- elementary step WF6(ads) + Si(ads) → WF5(ads) + SiF(ads) on tetragonal WSi2(112) with Si termination: optB88-vdW//rev-vdW-DF2 (remark: the same calculation in rev-vdW-DF2 missed its lab check; DFT didn't follow the whole path) barrier height from the separately adsorbed reactants 1.02 eV
- reaction Ru(EtCp)(dmpd)* + H* → Ru(dmpd)* + EtCpH* on Ru(0001), EtCpH: 1-ethylcyclopentadiene, dmpd: 2,4-dimethylpentadienyl: optB88-vdW//rev-vdW-DF2 (remark: the same calculation in rev-vdW-DF2 missed its lab check; an adsorbed state has a lower form, perhaps behind a barrier; the path may rise further; only an estimate, as no saddle converged) barrier height from the separately adsorbed reactants 1.04 eV
- the reaction CCHCHCHCC* + O* → CCCHCHCC* + OH* on Mo(111): rev-vdW-DF2 (remark: this method missed its lab check) barrier height from the separately adsorbed reactants 1.39 eV
- reaction of an adsorbed chlorine atom with Si3H8* to produce surface-bound SiH3SiH2SiH2 and HCl species on the Si-terminated C49-TiSi2(021) facet (unit cell with a < c < b): r²SCAN+rVV10//rev-vdW-DF2 (remark: the same calculation in rev-vdW-DF2 missed its lab check; an adsorbate has partly split) barrier height from the separately adsorbed reactants 2.38 eV